When a (110) film of YScIrZn (about 10 Å thick, with Lu for the outermost Sc) is calculated with PBEsol, the mean nearest-neighbour distance is 2.752 Å, the z_max − z_min of the atomic positions is 7.675 Å and the substituent–host NN distance in the slab is 2.817 Å.

When a neutral missing Hf atom (v(Hf)) in Hf2PtS6 (hafnium platinum sulfide) in P-3m1, No. 164 (relative to the pure elements, supercell of 36 atoms) is calculated with r2SCAN+D3(BJ), the formation energy is 9.8 eV.

When a neutral Mg-on-Zn antisite (site 1 of 2) in MgZnO2 in P-421m (32-atom cell, from the pure elements) is calculated with r2SCAN+rVV10, the formation energy is -2.4 eV.

We ran EV93 on a (110)-oriented surface of Ti8Ir2Ga intermetallic in C2/m, No. 12 (t_film = 12.3 Å) and found that its DOS near EF (about ±0.2 eV) is 1.144 states/eV per atom.